ceria (CeO2) [Fm-3m], (111) surface
functional: the study of adsorption in HSE06 (starting from r2SCAN's structures)
ΔE_ads(H2O) at the HSE06 level: -0.52 eV

AgVMoTeO8(10-1) surface [P-1, triclinic]
functional: the study of adsorption in HSE06 (starting from r2SCAN's structures)
ΔE_ads(H2O) at the HSE06 level: -0.58 eV
ΔE_ads(NH3) at the HSE06 level: -0.93 eV
HSE06-calculated ΔΔE_ads(H2O − NH3): 0.35 eV

Ra2CeRuO6(111) surface [Fm-3m, cubic]
functional: the study of adsorption in HSE06 (starting from r2SCAN's structures)
ΔE_ads(H2O) at the HSE06 level: -1.00 eV

CaGe(BO3)2(10-14) surface [R-3, rhombohedral]
functional: the study of adsorption in HSE06 (starting from r2SCAN's structures)
ΔE_ads(H2O) at the HSE06 level: -0.88 eV

Cu3Ga2IrO6(13-1) surface [C2/m, monoclinic]
functional: the study of adsorption in HSE06 (starting from r2SCAN's structures)
ΔE_ads(H2O) at the HSE06 level: -1.25 eV

Al8SnO14(100) surface [C2/m, monoclinic]
functional: the study of adsorption in HSE06 (starting from r2SCAN's structures)
ΔE_ads(H2O) at the HSE06 level: -0.67 eV
ΔE_ads(NH3) at the HSE06 level: -0.91 eV
HSE06-calculated ΔΔE_ads(H2O − NH3): 0.24 eV

Ba8Pd8O23(001) surface [P-1, triclinic]
functional: the study of adsorption in HSE06 (starting from r2SCAN's structures)
ΔE_ads(H2O) at the HSE06 level: -0.90 eV

Li2ZnPtTi2O8(010) surface [P212121, orthorhombic]
functional: the study of adsorption in HSE06 (starting from r2SCAN's structures)
ΔE_ads(H2O) at the HSE06 level: -1.16 eV
ΔE_ads(NH3) at the HSE06 level: -1.81 eV
HSE06-calculated ΔΔE_ads(H2O − NH3): 0.65 eV

Zn2BeTe3(010) surface [Cc, monoclinic], slab: large
functional: the study of adsorption in HSE06 (starting from r2SCAN+rVV10's structures)
ΔE_ads(H2O) at the HSE06 level: -0.99 eV